First-principles data

| Crystal | Case | Method | Remark | Energy relative to bulk rutile (P42/mnm) and isolated H2O at 0 K [meV per cation] | Total energy of the uncleaved crystal relative to that of bulk rutile (space group P42/mnm) [meV per cation] |
|---|---|---|---|---|---|
| self-supporting (001)-cut sheet of tetragonal anatase (I41/amd) TiO2 made up of 6 layers of cations | 2×2 cell, with 3 H2O taken up on each face per 57 Å² cell | r2SCAN on r2SCAN+rVV10 geometries | not checked against measurements; these methods wrongly put other TiO2 phases below rutile | 6.8 | -42.5 |